Computed values

Compound & Symmetry & Functional & V/N [Å^3/atom] \\
\hline
Mo$_3$S$_8$W & P-6m2 & rev-vdW-DF2 & 17.9 \\